Calculated properties

Compound	Case	Method	Remark	Result
gas-phase formation of Ga(SiCl3)(CH3)2 and CH4 from Ga(CH3)3 and SiHCl3 by silylation	-	transition-state theory with Eckart tunneling on ωB97M-V//ωB97X-D3(BJ)	not checked against measurements	log10 of the reaction probability per collision (100 °C, high-pressure limit) -23.6; log10 of the reaction probability per collision (200 °C, high-pressure limit) -19.8; log10 of the reaction probability per collision (300 °C, high-pressure limit) -17.3; log10 of the reaction probability per collision (400 °C, high-pressure limit) -15.5
gas-phase ligand exchange Cu(iPr-amd) + BH3 → CuH + BH2N(C(CH3)(NCH(CH3)2))(CH(CH3)2)	iPr-amd: N,N'-diisopropylacetamidinate	transition-state theory with Eckart tunneling on ωB97M-V//ωB97X-D3(BJ)	not checked against measurements; in ωB97M-V at 300 °C it's limited by collisions, so only an upper bound; overstated, as the saddle lies below the reactants; the pair may be trapped as a complex	log10 of the reaction probability per collision (100 °C, high-pressure limit) 0.0; log10 of the reaction probability per collision (200 °C, high-pressure limit) 0.0; log10 of the reaction probability per collision (300 °C, high-pressure limit) 0.0; log10 of the reaction probability per collision (400 °C, high-pressure limit) 0.0
amorphous Si3N4 with 4.3×10¹⁴ cm⁻² NH2 and 4.3×10¹⁴ cm⁻² NH	reaction N-H* + TiBr4 → N-TiBr3* + HBr, in-plane cell area 1.16 nm², pressure of the gas 10 Pa	transition-state theory on r2SCAN+rVV10	this method missed its lab check on sticking probabilities; its edge-sharing tetrahedra may be unusually reactive; one patch of a glass that a learned potential made; the saddle may be that of another motion; the slab has a lower form	log10 of the reaction probability per collision (250 °C) -0.3
bare W(110)	reaction [CH3S]* + MoCl5 → Cl* + [CH3S]MoCl4* at a full inhibitor layer of methanethiol (bound by MeSH → CH3S* + ½ H2; 8.1 per nm²), 1.48 nm² cell, gas at 10 Pa	transition-state theory on r2SCAN+rVV10	not checked against measurements; a lower path may exist; each molecule is taken to wait as the bound ion; from a constrained structure, not a true saddle; with estimated vibrations	log10 of the reaction probability per collision (400 °C) -5.9